First-principles data

1. AlMe3 adsorbed on amorphous SiO2 with 4.1 OH per nm², coverage 0.69 per nm², intact: rev-vdW-DF2//r²SCAN+rVV10 (remark: the same calculation in r2SCAN+rVV10 missed its lab check; one small patch, and a learned potential made the glass; counts from the monomer, though the vapour can be largely dimers; the surface is metastable, as it has a lower form; at best metastable, as a reacted form is lower in r2SCAN+rVV10) adsorbate binding energy Eb (more negative = stronger binding) -0.95 eV